First-principles data

Within r²SCAN, GeS (P63/mmc) (remark: doubtful: it includes the strain energy of another functional's geometry) is found to have a ΔE relative to the B1 phase of 99.74 meV/atom.

TiVGe2Si2 (C2) was studied in r²SCAN, where its lattice constant a equals 4.783 angstrom, its cell parameter along the b axis equals 8.318 angstrom, its c lattice constant equals 4.891 angstrom, its mass density equals 5.864 g/cm3, its mean nearest-neighbour distance equals 2.535 angstrom and its β (conventional cell) equals 119.1 deg.

Within HSE03, VZrS4 (P-6m2) (on the lattice of ZrMoS4) (remark: doubtful) is found to have a net spin moment of 0.17 μB per atom.

Within r²SCAN, W2CaBaO8 (I-4) (at 15 GPa) is found to have a lattice constant a of 5.261 angstrom, a c lattice constant of 11.14 angstrom, a mass density of 7.246 g/cm3, a mean nearest-neighbour distance of 1.888 angstrom, a shortest Ba–neighbor distance in the first coordination shell of 2.532 angstrom and a longest center-to-vertex distance in the Ba coordination polyhedron of 2.548 angstrom.